First-principles data

a free-standing (100) film of 2 cation layers cut from α-PbO2-type (Pbcn) SnO2, indexed on a 4.7 × 5.7 × 5.2 Å cell, bare / r²SCAN+rVV10 (remark: not checked against measurements; the k-mesh can miss a band edge) / IP (average of both sides) 8.24 eV / electron affinity referenced to the mean vacuum level of the two surfaces 6.35 eV / calculated energy gap (counting any surface states) 1.89 eV